At the DFT (r2SCAN) level, an O atom (bonded to 2 In and 1 Zn; 3.05 Å from the defect) at interstitial H (charge +1; as a hydroxyl; nearest metals Zn at 2.5 Å, In at 2.8 Å, In at 2.8 Å, Ga at 3.0 Å and In at 3.1 Å) in amorphous phase of InGaZnO4 (270 K/ps quench) (remark: not checked against measurements; a learned potential made the glass; without the cell's charged background, about 0.2 eV higher per unit of positive charge; with the core hole its sign may differ) shows an O 1s binding energy shift without final-state effects, relative to the O average in the defect-free film of -0.34 eV and an initial-state contribution to the O 1s binding energy shift, referenced to the same atom with no defect present of 0.16 eV.